r2SCAN+rVV10 run on monoclinic Rb2KInBr4 (space group P2/m) finished: field gradient Vzz (K) = 0.34 ×10²¹ V/m², field gradient's asymmetry (K) = 0.03, quadrupole coupling size (K) = 0.496 MHz, highest NQR line (K) = 0.248 MHz, field gradient Vzz (In) = 0.47 ×10²¹ V/m², field gradient's asymmetry (In) = 0.82
r2SCAN+U run on orthorhombic Y2CrVO8 (space group F222) finished: hole mass (along a) = 2.8 m_e, hole mass (along b) = 11 m_e, hole mass (along c) = 16 m_e